DFT results

m-ZrO₂, nitrogen in an interstitial position (Nᵢ), charge +3, atom: Zr with 7 O at 2.00 to 2.34 Å and 1 N at 2.70 Å, 2.7 Å from the defect
functional: HSE06 ΔSCF on r2SCAN geometries
remark: such values missed their lab check, which had only other elements
ΔEB(Zr 3d) relative to the perfect crystal: 0.92 eV